Computed values

When TiF adsorbed on Al-terminated Al3Ti(110) precovered with 10.7 C per nm² (A = 1.4 nm²) is calculated with rev-vdW-DF2 (remark: the surface itself rearranges; the layer has a lower arrangement that the search missed; may include a further rebuilding of the surface), the shortest interfacial Ti–Al bond, adsorbate Ti to surface Al is 2.60 angstrom, the d_min(Ti_ads-Ti_surf) is 3.18 angstrom, the shortest interfacial F–Al bond, adsorbate F to surface Al is 1.78 angstrom and the intra-adsorbate Ti–F bond length is 2.09 angstrom.